Computed values

r²SCAN, for the best-conducting or the mean polarisation run on orthorhombic YRu₂OsB₂ (Cmmm, #65) finished: energy of the lowest plasmon for the best-conducting or the mean polarisation = 10.19 eV